| Crystal | Symmetry | Method | Remark | E_f [eV per atom] |
|---|---|---|---|---|
| Au4CoCu3In4 | P2/m | r2SCAN | - | -0.1 |
| AlFe3Y2 | P6_3/mmc | MACE-MPA-0 (machine-learned potential) | - | -0.2 |
| CuSeY2 | Cmcm | PBEsol | - | -1.1 |
| CuHf5Zn4 | P4/mmm | r2SCAN+SOC | doubtful: it includes the strain energy of another functional's geometry | -0.2 |
| Cd3SSe2TeZn | Amm2 | PBEsol | - | -0.5 |
| Rh3SbZn2 | P-3m1 | r2SCAN+SOC | doubtful: it includes the strain energy of another functional's geometry | -0.5 |
| AuCuV10 | C2/m | PET-OMAD-S (machine-learned potential) | - | 0.0 |
| In2MgSe2Te2 | C2 | PBEsol | - | -0.6 |
| AlBaPdSr | R3m | PBEsol | - | -0.4 |
| As4CaNiPdSr | P1 | HSE06 | doubtful: it includes the strain energy of another functional's geometry | -0.8 |
| AsBaIn | Pnma | r2SCAN+SOC | - | -1.0 |
| F3O3Tl3W | R3 | LDA | - | -2.0 |
| HfIrSn | F-43m | r2SCAN | - | -0.8 |
| GeSiTi4 | P4/mcc | HSE06 | doubtful: it includes the strain energy of another functional's geometry | -0.7 |
| CuMgSTe | Cc | r2SCAN | doubtful: it includes the strain energy of another functional's geometry | -0.6 |
| Ti3NiS6 | R-3 | PBEsol | - | -1.3 |